PBEsol run on Cs2SnGeI4Br2 (Pmmm), 1 + 1 superlattice finished: Sn–neighbour distance averaged over the 6 closest atoms = 3.041 Å